DFT results

r2SCAN molecular dynamics gives one impact of a neutral 15 eV He atom on uncovered W(100) substrate (0° off-normal, 0 K slab, initial line of flight 0.53 Å from W in the top layer and 1.73 Å from W at z = 1.5 Å, depth z positive into the slab from the outermost host atom) (remark: one trajectory, not a mean) a PE gain (t = 0.5 fs) of 0.02 eV, a PE gain (t = 2.9 fs) of 0.09 eV, a PE gain (t = 5.3 fs) of 0.24 eV, a PE gain (t = 7.8 fs) of 1.34 eV, a PE gain (t = 10.5 fs) of 12.10 eV and a PE gain (t = 11.5 fs) of 10.44 eV.